Computed values

Crystal & Space group & Case & Theory & Result \\
\hline
(110)-oriented Na$_{14}$Tl surface & No. 136 & - & r²SCAN & electron work function 2.76 eV \\
(001)-oriented CNTi$_2$ surface & No. 129 & slab: large & BEEF-vdW, on RPBE's structures & adsorption energy ΔE_H calculated with the BEEF-vdW functional 0.61 eV \\
CuMg$_2$MnNi$_2$ & No. 63 & H in an interstitial position & r²SCAN & binding energy (BE) of one additional H atom 0.09 eV; lattice volume expansion due to a single hydrogen interstitial 4.2 Å^3; net cell magnetic moment change ΔM for one added H atom 0.27 μB; decrease in total magnetic moment on adding one H atom -0.27 μB \\
GdGe15NO47Ti16 & P1, no. 1 & - & r²SCAN+U+rVV10 & V/N 13.5 Å³ per atom \\
CuLiNaPtSn$_2$ & No. 14 & - & r²SCAN & magnetization M 0.00 μB/atom \\
AlN & No. 136 & - & r²SCAN & average surface energy of the equilibrium crystal shape 2.07 J m-2; Wulff area fraction of the main facet family 56 %; Wulff shape flatness 1; elongation of the equilibrium crystal shape 1.46; sphericity of the Wulff shape 0.87; 5 nm particle formation energy -1.406 eV per atom \\
MnNi$_7$O$_8$ & No. 225 & - & r²SCAN+U & magnetization M 0.19 μB/atom \\
Ba$_2$GeLa$_2$S$_3$ & No. 51 & - & PBEsol & V/N 29.2 Å³ per atom \\